DFT results

WTe2 in C2/m was studied in r2SCAN+rVV10, where its atomic volume equals 26.5 Å3/atom.
The (001) facet of orthorhombic Li₂TiN₂ in Pmma, #51 was studied in r2SCAN, where its valence band maximum below the vacuum level equals 4.97 eV.
Within r2SCAN, the (301) facet of orthorhombic CdZn₂F₆ in Pnma, #62 is found to have a surface energy γ of 0.59 J/m².
orthorhombic HfNiB in Pnma, #62 was studied in r2SCAN, where its calculated energy band gap equals 0.00 eV.
Within r2SCAN+rVV10, AgAlF6 in C2/m is found to have a formation enthalpy of -2.44 eV/atom.
Within r2SCAN+rVV10, tetragonal Ba₄Bi₂O in I4mm, #107 is found to have a magnetic moment per atom of 0.00 Bohr magnetons per atom.
L10 PdAu was studied in r2SCAN, where its rigidity modulus equals 43 GPa and its E equals 119 GPa.
tetragonal ordered Sn₀.₂Ge₀.₄Si₀.₄ in I-4, #82 was studied in r2SCAN+rVV10, where its atomic volume equals 23.5 Å3/atom.
orthorhombic Ca₂AuN in Cmcm, #63 was studied in r2SCAN+rVV10, where its crystallographic density Dx equals 6.24 g/cm^3, its decomposition energy ΔEd (compound minus competing phases) equals -36 meV/atom, its cohesive energy per atom equals 4.19 eV/atom and its D(EF) equals 0.08 per eV per atom.
Within r2SCAN, the (100) facet of cubic Mo₃Ru in Pm-3n, #223 is found to have a surface energy γ of 3.01 J/m².
LiTa3C2S2 in R-3m was studied in r2SCAN, where its crystallographic density Dx equals 10.11 g/cm^3, its decomposition energy ΔEd (compound minus competing phases) equals 29 meV/atom, its cohesive energy per atom equals 6.86 eV/atom and its D(EF) equals 0.11 per eV per atom.
rhombohedral Cu₂SeBr in R3m, #160 was studied in rev-vdW-DF2, where its formation enthalpy equals -0.20 eV/atom.
monoclinic yttrium pyrosilicate (Y₂Si₂O₇) in C2, #5 was studied in a learned potential, Reuss's bound at 300 K, on a structure that the potential relaxed and DFT didn't, where its Reuss bulk modulus at 300 K from a machine-learning interatomic potential equals 107.7 GPa. In the lab, Y2Si2O7 (γ, P21/c) shows a bulk modulus of 112 GPa (ceramic).
Fe20Ge3B6 in Fm-3m was studied in r2SCAN, where its atomic volume equals 10.7 Å3/atom.
monoclinic Rh₃PtGe₄ in Pm, #6 was studied in revTPSS, where its magnetic moment per atom equals 0.00 Bohr magnetons per atom.
orthorhombic CrMn₄Si₂ in Ibam, #72 was studied in r2SCAN, where its rigidity modulus equals 72 GPa and its E equals 170 GPa.
Within r2SCAN, ScGaO3 in C2/m is found to have a static dielectric constant of 12.4.
Within r2SCAN, rhombohedral Ba₂PbZrO₆ in R-3, #148 is found to have a crystallographic density Dx of 7.29 g/cm^3, a decomposition energy ΔEd (compound minus competing phases) of -5 meV/atom and a cohesive energy per atom of 5.71 eV/atom.
Pd5AgSn2 in Pbam was studied in r2SCAN, where its atomic volume equals 16.4 Å3/atom.
triclinic GdYBi₁₆As₆Te₁₈ in P1, #1 was studied in r2SCAN+rVV10 (remark: the magnetic order is undecided), where its magnetic moment per atom equals 0.17 Bohr magnetons per atom.
orthorhombic Li₂Ta₅Ru₃Ir₃Al₂Sn₃ in Imm2, #44 was studied in r2SCAN, where its formation enthalpy equals -0.59 eV/atom.
Within r2SCAN, hexagonal SrB₆C₁₅N₃ in P-6, #174 is found to have a calculated energy band gap of 0.00 eV.
Ta3Se in P4/nmm was studied in r2SCAN+rVV10, where its crystallographic density Dx equals 13.80 g/cm^3, its decomposition energy ΔEd (compound minus competing phases) equals -7 meV/atom, its cohesive energy per atom equals 7.34 eV/atom and its D(EF) equals 0.61 per eV per atom.
cubic Mo₂₆Sb in Im-3m, #229 was studied in r2SCAN, where its atomic volume equals 15.8 Å3/atom.
Within r2SCAN, the (111) surface of Ba8Hf3Ta4O24 in Cmmm (remark: perhaps lowered by a distortion) is found to have a surface energy γ of 1.17 J/m².
Within r2SCAN+U+rVV10, the (100) facet of monoclinic TaVO₅ in P2₁/c, #14 is found to have a surface energy γ of 0.48 J/m².
Mn(SeO3)(SeO4) in P-3 was studied in r2SCAN+U+rVV10, where its formation enthalpy equals -0.99 eV/atom.
Within r2SCAN, cubic V₆CoSi in Pm-3, #200 is found to have a magnetic moment per atom of 0.00 Bohr magnetons per atom.
Within r2SCAN, orthorhombic GdCo₂AsN in Cmcm, #63 is found to have a bulk elastic modulus of 149 GPa.
Within r2SCAN+rVV10, orthorhombic BaAuC₈ in Pmmm, #47 is found to have an atomic volume of 12.7 Å3/atom.
Mo4CrAs4 in I4/m was studied in PBEsol, where its rigidity modulus equals 79 GPa and its E equals 203 GPa.
Within r2SCAN+rVV10, triclinic Ca₅V₃O₁₃ in P1, #1 is found to have a crystallographic density Dx of 3.33 g/cm^3, a decomposition energy ΔEd (compound minus competing phases) of -6 meV/atom and a cohesive energy per atom of 6.07 eV/atom.